DFT results

We ran PBEsol on HSE06 geometries on Mg on Ga's site next to a vacancy of Ga in wurtzite GaN (space group P63mc) (charge -1, spin 3/2, about C1 symmetry, nucleus: Ga with 4 N at 1.89 to 1.97 Å, 1.89 Å from the atom with the most spin) and found that its quadrupole coupling eQVzz/h of ⁶⁹Ga is 14.5 MHz and its net spin on the atom (in its Voronoi cell) is 0.000 electrons. When an O atom (bonded to 3 Ga; 3.16 Å from the defect) at an O vacancy (charge 0; the missing O was bonded to 2 Ga and 2 Zn; nearest metals Ga at 1.5 Å, Ga at 1.7 Å, Zn at 2.5 Å, Zn at 2.6 Å and Ga at 3.3 Å) in amorphous Ga-Zn oxide (Ga:Zn = 5:1) is calculated with DFT-r2SCAN (remark: not checked against measurements; a learned potential made the glass; with the core hole its sign may differ), the initial-state O 1s binding-energy shift (relative to its element's mean in the defect-free film) is 0.60 eV and the initial-state O 1s binding-energy shift (relative to the same atom without the defect) is -0.22 eV. We ran DFT (LDA) on perovskite-type BaTiO₃ in which zirconium replaces 5 of the titanium atoms in 8 formula units (one quasi-random structure, cell and atomic positions fully optimized) (remark: not checked against measurements) and found that its energy relative to 0.375 perovskite BaTiO3 + 0.625 perovskite BaZrO3 is 45.8 meV per formula unit. We ran RPBE//rev-vdW-DF2 on atomic I adlayer on Si-terminated CoSi₂(111) (in-plane cell area 1.12 nm²) (remark: not checked against measurements) and found that its mean formation energy per adsorbate (0.9 per nm², against I2(g)) is -0.97 eV, its mean formation energy per adsorbate (1.8 per nm², against I2(g)) is -0.96 eV, its mean formation energy per adsorbate (2.7 per nm², against I2(g)) is -0.95 eV, its mean formation energy per adsorbate (3.6 per nm², against I2(g)) is -0.91 eV, its mean formation energy per adsorbate (4.5 per nm², against I2(g)) is -0.85 eV and its mean formation energy per adsorbate (5.4 per nm², against I2(g)) is -0.76 eV.